Computed values

We ran r2SCAN on the point defect V<sub>In</sub><sup>0</sup> in InAl<sub>3</sub>P<sub>4</sub> [Cm] (calculated in a cell of 48 atoms) (remark: doubtful: the moment doesn't fit the electron count, so bands are partly filled on this k-mesh) and found that its net magnetic moment of the simulation cell (spin only) is 2 μB and its maximum site-projected spin moment is 0.426 μB.

We ran r2SCAN on the point defect Ge<sub>N</sub> in SiC<sub>2</sub>N<sub>4</sub> [Pn-3m] (1 in every 16 substituted) and found that its net magnetic moment of the simulation cell (spin only) is 1 μB.

We ran HSE06 on the point defect Ra<sub>Cs</sub> in Cs<sub>2</sub>KMoF<sub>6</sub> [Fm-3m] (1 in every 6 substituted) and found that its net magnetic moment of the simulation cell (spin only) is 8 μB and its maximum site-projected spin moment is 1.982 μB.

We ran r2SCAN on a neutral C vacancy (4-fold site) in ZrSiC2 [P3m1] (36-atom cell) (remark: doubtful) and found that its net magnetic moment of the simulation cell (spin only) is 0.296 μB and its maximum site-projected spin moment is 0.019 μB.

We ran LDA on the point defect V<sub>Rb</sub><sup>0</sup> in RbMnCl<sub>2</sub>Br [I4/mcm] (calculated in a cell of 40 atoms) (remark: doubtful: the moment doesn't fit the electron count, so bands are partly filled on this k-mesh) and found that its net magnetic moment of the simulation cell (spin only) is 0.648 μB and its maximum site-projected spin moment is 4.614 μB.

When a neutral F vacancy (3-fold site) in cotunnite-type MnF2 [Pnma] (24-atom cell) is calculated with r2SCAN (remark: not the ground state), the net magnetic moment of the simulation cell (spin only) is 39 μB and the maximum site-projected spin moment is 4.479 μB.

We ran r2SCAN+D3(BJ)-ATM on Ga substituting for Mg in CaMgTi2O6 [R3] (1 in 4) and found that its net magnetic moment of the simulation cell (spin only) is 1 μB and its maximum site-projected spin moment is 0.115 μB.

We ran r2SCAN+D3(BJ) on the point defect Sb<sub>Ga</sub><sup>0</sup> (site 5 of 5) in Ga<sub>5</sub>Al<sub>2</sub>As<sub>4</sub>Sb<sub>3</sub> [P1] (calculated in a cell of 42 atoms) (remark: doubtful) and found that its net magnetic moment of the simulation cell (spin only) is 0.181 μB and its maximum site-projected spin moment is 0.016 μB.

When the point defect Fe<sub>i</sub><sup>0</sup> in FeCl<sub>4</sub> [Cmmm] (calculated in a cell of 30 atoms) is calculated with rVV10 (remark: doubtful: the moment doesn't fit the electron count, so bands are partly filled on this k-mesh), the net magnetic moment of the simulation cell (spin only) is 1.004 μB and the maximum site-projected spin moment is 1.674 μB.

We ran r2SCAN+rVV10 on Mg<sub>5</sub>CrSi<sub>6</sub>O<sub>18</sub> [Ima2] (two widely spaced dopants) and found that its net magnetic moment of the simulation cell (spin only) is 8 μB and its maximum site-projected spin moment is 3.302 μB.

When As substituting for S (site 1 of 5) in Cd5ZnS5Se [Cm] (10% As) is calculated with DD-PBE0 (remark: doubtful), the net magnetic moment of the simulation cell (spin only) is 0.500 μB and the maximum site-projected spin moment is 0.141 μB.

When the point defect Li<sub>i</sub><sup>0</sup> in KAuO<sub>2</sub> [Cmcm] (calculated in a cell of 48 atoms) is calculated with r2SCAN+D3(BJ), the net magnetic moment of the simulation cell (spin only) is 1 μB and the maximum site-projected spin moment is 0.111 μB.

We ran TASK on the point defect C<sub>N</sub> in NaBa<sub>4</sub>B<sub>3</sub>N<sub>6</sub> [Im-3m] (1 in every 12 substituted) and found that its net magnetic moment of the simulation cell (spin only) is 0.999 μB and its maximum site-projected spin moment is 0.330 μB.

We ran r2SCAN+D3(BJ)-ATM on the point defect Bi<sub>Ca</sub> (site 1 of 3) in breyite (CaSiO<sub>3</sub>) (1 in every 6 substituted) and found that its net magnetic moment of the simulation cell (spin only) is 1 μB and its maximum site-projected spin moment is 0.243 μB.

We ran LDA on Pd substituting for Ca in Ca2Al2O5 [Ima2] (1 in 8) and found that its net magnetic moment of the simulation cell (spin only) is 2 μB and its maximum site-projected spin moment is 1.119 μB.

When the point defect V<sub>Se</sub><sup>0</sup> (site 1 of 3) in Hf<sub>4</sub>S<sub>5</sub>Se<sub>3</sub> [P3m1] (calculated in a cell of 36 atoms) is calculated with LDA, the net magnetic moment of the simulation cell (spin only) is 0.000 μB and the maximum site-projected spin moment is 0.000 μB.

We ran r2SCAN+D3(BJ)-ATM on the point defect Bi<sub>Se</sub> in Cs<sub>2</sub>SeF<sub>2</sub>Cl<sub>4</sub> [I4/mmm] (1 in every 4 substituted) and found that its net magnetic moment of the simulation cell (spin only) is 1 μB and its maximum site-projected spin moment is 0.136 μB.

When Cd substituting for Si in ZrSiO4 [I41/amd] (1 in 6) is calculated with r2SCAN, the net magnetic moment of the simulation cell (spin only) is 1.999 μB and the maximum site-projected spin moment is 0.471 μB.

We ran vdW-DF2 on the point defect P<sub>S</sub> (site 2 of 2) in Ga<sub>3</sub>Se<sub>2</sub>S [P3m1] (1 in every 6 substituted) (remark: doubtful) and found that its net magnetic moment of the simulation cell (spin only) is 0.250 μB and its maximum site-projected spin moment is 0.049 μB.

We ran r2SCAN+rVV10 on the point defect In<sub>Zn</sub> in Zn<sub>2</sub>MnPN<sub>4</sub> [Fmm2] (1 in every 8 substituted) (remark: doubtful) and found that its net magnetic moment of the simulation cell (spin only) is 0.000 μB and its maximum site-projected spin moment is 3.663 μB.

When Li<sub>3</sub>Ta<sub>3</sub>O<sub>8</sub>N [P1] (two widely spaced dopants) is calculated with r2SCAN, the net magnetic moment of the simulation cell (spin only) is 2 μB and the maximum site-projected spin moment is 1.411 μB.

When the point defect Cu<sub>Si</sub> in β-Lu<sub>2</sub>Si<sub>2</sub>O<sub>7</sub> (1 in every 6 substituted) is calculated with GAM, the net magnetic moment of the simulation cell (spin only) is 3 μB and the maximum site-projected spin moment is 0.972 μB.

We ran PBEsol on a neutral F vacancy in K4H3F [Pm-3m] (32-atom cell) and found that its net magnetic moment of the simulation cell (spin only) is 1 μB and its maximum site-projected spin moment is 0.010 μB.

When the point defect V<sub>Cd</sub><sup>0</sup> (site 1 of 3) in MgCd<sub>3</sub>Hg<sub>2</sub>Te<sub>6</sub> [P3m1] (calculated in a cell of 36 atoms) is calculated with r2SCAN (remark: doubtful), the net magnetic moment of the simulation cell (spin only) is 0.444 μB and the maximum site-projected spin moment is 0.083 μB.

When the point defect V<sub>Zn</sub><sup>0</sup> (site 1 of 2) in Mg<sub>3</sub>CdZn<sub>2</sub>S<sub>6</sub> [R3m] (calculated in a cell of 48 atoms) is calculated with LDA (remark: doubtful: the moment doesn't fit the electron count, so bands are partly filled on this k-mesh), the net magnetic moment of the simulation cell (spin only) is 1.893 μB and the maximum site-projected spin moment is 0.512 μB.

We ran r2SCAN+D4 on the point defect Rb<sub>i</sub><sup>0</sup> in RbLiTeCl<sub>6</sub> [P312] (calculated in a cell of 27 atoms) and found that its net magnetic moment of the simulation cell (spin only) is 1 μB and its maximum site-projected spin moment is 0.141 μB.

We ran r2SCAN on the point defect Ni<sub>W</sub> in tetragonal WO<sub>3</sub> [P4/ncc] (25% Ni doping) and found that its net magnetic moment of the simulation cell (spin only) is 2 μB and its maximum site-projected spin moment is 0.994 μB.

We ran PBEsol on a neutral aluminum-on-tungsten antisite defect in orthorhombic Al2MnWO8 [Cmmm, #65] (calculated in a cell of 48 atoms) and found that its net magnetic moment of the simulation cell (spin only) is 9.074 μB and its maximum site-projected spin moment is 2.325 μB.

We ran r2SCAN+rVV10 on Se substituting for Br (site 2 of 3) in CuFeBr3I [P1] (1 in 12) (remark: doubtful) and found that its net magnetic moment of the simulation cell (spin only) is 1 μB.

We ran r2SCAN+D4 on the point defect Sr<sub>K</sub> in KNaC<sub>2</sub> [Pnma] (1 in every 8 substituted) and found that its net magnetic moment of the simulation cell (spin only) is 1 μB and its maximum site-projected spin moment is 0.112 μB.

We ran r2SCAN on Pb substituting for Cu in Ba2Cu2SSe2 [C2/m] (1 in 8) and found that its net magnetic moment of the simulation cell (spin only) is 1 μB and its maximum site-projected spin moment is 0.160 μB.

We ran HSE06 on the point defect V<sub>Cd</sub><sup>0</sup> (site 2 of 2) in Cd<sub>2</sub>HgS<sub>3</sub> [P6<sub>3</sub>mc] (calculated in a cell of 36 atoms) (remark: doubtful) and found that its net magnetic moment of the simulation cell (spin only) is 0.500 μB and its maximum site-projected spin moment is 0.057 μB.